m-hafnium oxide, La–Cu complex (La_Hf–Cu_i), charge +1, spin 1/2, about C1 symmetry, nucleus: O with 1 Cu at 1.91 Å, 2 Hf at 2.06 to 2.17 Å and 1 La at 2.34 Å, 1.91 Å from the atom with the most spin
functional: hybrid DFT (HSE06)
net p-electron spin within the atom's projector augmented-wave sphere: 0.074 electrons

rutile (titanium dioxide), substitutional Zn on the Ti site (ZnTi), total magnetic moment 0 μB for q = 0 and 1 μB for q = -1, metastable configuration at q = -1
functional: HISS
remark: one charge is never the lowest (negative U); the carrier changes its orbital on the way; depends on the cell's size; from an extrapolated curve; such barriers missed their lab check, and real ones can be far lower
classical activation energy for electron capture at charge 0, from the CC diagram: 0.01 eV

reaction Al(C2H5)2(acac)* → Al(C2H5)(acac)* + C2H5* on Al/Ru-terminated RuAl(110), acac: acetylacetonate
functional: r2SCAN+rVV10//rev-vdW-DF2
remark: the same calculation in rev-vdW-DF2 missed its lab check; the slab's lower magnetic state isn't used
activation barrier relative to the adsorbed reactant: 0.10 eV
apparent activation energy relative to the gas-phase reactant: -2.71 eV

bare MgO(100), reaction Mg(dmae)* + Hdmae(g) → Mg(dmae)2* + H* (on O) (dmae = 2-dimethylaminoethoxide) at a top Mg atom (originally bonded to 5 O), 1.41 nm² cell
functional: ωB97M-V//r2SCAN+rVV10
remark: not checked against measurements; a state may be metastable; crowded by its periodic images
reaction energy of the ligand's uptake: -1.18 eV